Computed values

Task: estimate the PBEsol result for the platinum indium antimonide Pt₂InSb (No. 31) (fixed Pt₂InAs cell).
Answer: mean nearest-neighbour distance 2.635 Å and ⟨d⟩ from the Sb site to its 6 NNs 2.658 Å

Q: What does PBEsol give for the Mo-Ni-Ag compound Mo₂Ni₃Ag₃ (No. 6) ([010]–[100] shear strain: +3%)?
A: The mean nearest-neighbour distance is 2.518 Å, the smallest first-neighbour distance of silver is 2.588 Å and the largest Ag–ligand distance in the first coordination shell is 2.931 Å.

Task: estimate the PBE result for the hafnium zirconium titanium nitride Hf₃ZrTiN₅ (No. 44) ([010]–[100] shear strain: +2.25%).
Answer: mean nearest-neighbour distance 2.227 Å, smallest first-neighbour distance of titanium 2.186 Å and largest Ti–ligand distance in the first coordination shell 2.252 Å

Task: estimate the PBEsol result for enargite-type copper(I) tetrathiophosphate ([100]–[001] shear strain: +4.5%).
Answer: mean nearest-neighbour distance 2.152 Å, smallest first-neighbour distance of copper 2.241 Å and largest Cu–ligand distance in the first coordination shell 2.298 Å

Task: estimate the PBEsol result for a 2D form of tin platinum selenide SnPtSe₄ (under an in-plane biaxial strain of -1%).
Answer: mean nearest-neighbour distance 2.531 Å, thickness d from the bottommost to the topmost atom 3.031 Å, smallest first-neighbour distance of selenium 2.502 Å and largest Se–ligand distance in the first coordination shell 2.690 Å

Q: What does PBE give for a 2D form of Hf₃SSe₅ (under an in-plane biaxial strain of +2.4%)?
A: The mean nearest-neighbour distance is 2.646 Å, the thickness d from the bottommost to the topmost atom is 3.098 Å, the smallest first-neighbour distance of sulfur is 2.569 Å and the largest S–ligand distance in the first coordination shell is 2.569 Å.

Q: What does PBEsol give for the indium aluminum carbide InAl₃C₃ (No. 187) (fixed InGa₃C₃ cell)?
A: The mean nearest-neighbour distance is 2.026 Å and the first-shell ⟨d⟩ at the Al site is 2.046 Å.

Q: What does PBE+D3(BJ) give for ordered MoS₁.₇₅Se₀.₂₅ (No. 156) (ε_biax = -1.5% in the (0001) plane, all other strains zero)?
A: The mean nearest-neighbour distance is 2.400 Å, the smallest first-neighbour distance of molybdenum is 2.384 Å and the largest Mo–ligand distance in the first coordination shell is 2.506 Å.